We ran PBEsol on a (001) film of TiAu2 (≈13 Å thick, Au → Pd substitution at the outermost Au sites) (remark: doubtful) and found that its spin polarisation near the Fermi level is 12.58 %.

When neutral antisite Co on the Mn sublattice in TiCo2Mn (Fm-3m, cubic) (32-atom simulation cell) is calculated with LDA, the spin polarisation near the Fermi level is -2.36 % and the largest spin moment on one atom is 2.799 μB.

When Co at the Pt position in PtHg2 (P4/mmm, tetragonal) (1/8 substitution) is calculated with r2SCAN, the spin polarisation near the Fermi level is -11.65 %, the net spin moment of the cell is 1.173 μB and the largest spin moment on one atom is 1.737 μB.

We ran PBEsol on a sheet of NiGaS2BrCl (remark: doubtful) and found that its spin polarisation near the Fermi level is 4.23 %.

We ran PBEsol on Ni at the Co position in Fe3Co (Pmma, orthorhombic) (12.5% Ni-doped) and found that its spin polarisation near the Fermi level is -9.18 %, its net spin moment of the cell is 71.47 μB and its largest spin moment on one atom is 2.625 μB.

When Mn at the Fe position in L21 Co2FeAl (1/8 substitution) is calculated with PBE (remark: doubtful: the average over energy may be far from the value at the Fermi level itself, and can even change the other way), the spin polarisation near the Fermi level is 15.54 %.

We ran LDA on As at the Si position in ThCo2Si2 (I4/mmm, tetragonal) (1/10 substitution) (remark: doubtful: the average over energy may be far from the value at the Fermi level itself, and can even change the other way) and found that its spin polarisation near the Fermi level is 7.76 %.

When L12 Ni3Fe(111) (Pm-3m, cubic) (6.0 Å thick film) is calculated with vdW-DF-C09 (remark: doubtful), the spin polarisation near the Fermi level is -53.83 %.

We ran WC on a (100) film of NiCu (approx. thickness: 8 Å, orientation: {111} (parent cubic basis), substitution: Fe for outermost Cu) and found that its spin polarisation near the Fermi level is -66.24 %.

When a neutral Fe vacancy (site 3 of 3) in Fe7Ru (P-6m2, hexagonal) (24-atom simulation cell) is calculated with LDA (remark: doubtful), the spin polarisation near the Fermi level is 2.18 %, the net spin moment of the cell is 5.216 μB and the largest spin moment on one atom is 1.016 μB.

When neutral antisite Co on the Sc sublattice (4-fold site) in ScCoTe (P-43m, cubic) (24-atom simulation cell) is calculated with PBEsol, the spin polarisation near the Fermi level is -11.80 %, the net spin moment of the cell is 1.768 μB and the largest spin moment on one atom is 1.553 μB.

We ran PBE on a (0001) film of CrSn2 (about 7 Å thick) (remark: doubtful) and found that its spin polarisation near the Fermi level is -8.03 %.

When Hf at the Dy position in half-Heusler DyNiSb (25% Hf-doped) is calculated with PBEsol, the spin polarisation near the Fermi level is -90.66 %, the net spin moment of the cell is 14.04 μB and the largest spin moment on one atom is 4.690 μB.

We ran r2SCAN on MnPd2Li(110) (Fm-3m, cubic) (8.5 Å thick film) and found that its spin polarisation near the Fermi level is -15.87 % and its largest spin moment on one atom is 4.214 μB.

We ran optB86b-vdW on neutral interstitial vanadium in VNiSi (F-43m, cubic) (24-atom simulation cell) and found that its spin polarisation near the Fermi level is 38.21 %, its net spin moment of the cell is 5.613 μB and its largest spin moment on one atom is 0.989 μB.

When Cu3Au-type NiPt3 is calculated with r2SCAN+rVV10, the spin polarisation near the Fermi level is -39.38 % and the largest spin moment on one atom is 1.062 μB.